DFT results

formula	space group	system	theory	remark	result	lab value
K2PdBr4	P4/mmm	-	PET-MAD-S 1.6 (machine-learned potential)	-	formation energy -1.46 eV per atom	formation enthalpy = -938.1 kJ/mol (298 K)
zinc-blende Si0.5Ge0.5	F-43m	(110) surface plane, hydrogen-terminated film, 3.9 Å thick	HSE06@PBE	-	calculated band gap 2.93 eV	Si0.5Ge0.5 (alloy, amorphous): optical gap = 1.45 eV (film, hydrogenated a-Si,Ge:H, about 50 at.% Ge, glow discharge, Tauc plot)
γ-lithium aluminate	-	(001) surface plane, 7.8-Å-thick slab	GGA-PBEsol	-	mean distance to the nearest neighbour 1.759 Å; distance between the film's outermost nuclei 6.451 Å; shortest distance between two atoms 1.671 Å	-
ordered Hf0.5Zr0.5SiO4	I-4	neutral Hf on the Si site (site 1 of 2), vs. pure elements, 24 atoms/cell	GGA-PBEsol	doubtful: it includes the strain energy of another functional's geometry	formation energy -1.60 eV	-
NiCuAl	P3m1	(11-20) surface plane, 6.7-Å-thick slab	GGA-PBEsol	-	work function 4.46 eV	-
MnFeNi2	I-4m2	-	r²SCAN	-	net magnetic moment 1.98 μB per atom	-
CsCl-type cobalt aluminide	-	-	GGA-PBEsol	-	lattice constant a 2.823 Å; density 6.344 g/cm³; mean distance to the nearest neighbour 2.444 Å; mean distance from Co to its 8 nearest neighbours 2.444 Å	a = 2.864 Å (β, CsCl type), density = 6.14 g/cm³ (B2, from lattice parameters)
ordered In0.75Ga0.25P	Cm	neutral In on the Ga site, vs. pure elements, 32 atoms/cell	GGA-PBEsol	-	formation energy 0.26 eV	-